{"compound": "rutile hafnium oxide", "system": "temperature: 300", "method": "Boltzmann equation in r2SCAN", "κl,avg (300 K, phonon BTE, r2SCAN) [W/m-K]": 26.40, "lowest directional κL at 300 K (r2SCAN) [W/m-K]": 22.4, "anisotropy factor κ_lat(max)/κ_lat(min) at T = 300 K from the BTE with the r2SCAN meta-GGA": 1.54, "⟨Γ/ω⟩ (phonon BTE, r2SCAN, 300 K) [%]": 1.42, "Wigner coherence term as a fraction of the total lattice thermal conductivity at 300 K (r2SCAN, Boltzmann transport) [%]": 0.80, "expt.": "HfO2 (monoclinic, P21/c): thermal conductivity = 1.67 W/(m K) (311 K)"}